Formula	Symmetry	System	Functional	Remark	Net spin moment of the cell [μB]	Largest spin moment on one atom [μB]
CsPS3	Immm	As substituting for S (5-fold site), 1 in 18	r2SCAN+rVV10	-	1	0.332
CuBC4N4	P-43m	Zn substituting for N, 1 in 16	LDA	-	3	1.793
barium iron tantalate	No. 225	neutral iron antisite on the tantalum site, 40 atoms/cell	r²SCAN	not the ground state	23	4.106
RaMn2O3	C2/m	Cr substituting for Mn, 1 in 12	r2SCAN+rVV10	-	1	4.121
CdHg5S6	P1	neutral Hg vacancy (site 3 of 3), 24-atom cell	MS0	-	0.000	0.114
NaCaLaF6	No. 143	hafnium replacing lanthanum, 1/6 substitution	PBEsol	-	0.926	0.147
Ba2TiSnO6	No. 38	neutral copper interstitial defect, 30 atoms/cell	HLE16	doubtful	0.019	0.025
KNaCdSnS4	I-4	Au substituting for Cd, 1 in 4	r²SCAN	-	1	0.315
In3AlAs4	No. 8	iron replacing aluminum (site 2 of 2), 1/6 substitution	r²SCAN	-	5	3.666
zinc-blende magnesium selenide	-	titanium replacing magnesium, 1/27 substitution	r²SCAN	-	2	1.631
La3Y2ScO9	Cm	Ti substituting for Y (site 2 of 2), 1 in 4	r²SCAN	-	1	0.445
CdHg2SeTe2	I-4m2	V substituting for Cd, 1 in 5	r²SCAN	doubtful: the moment doesn't fit the electron count, so bands are partly filled on this k-mesh	2.75	2.469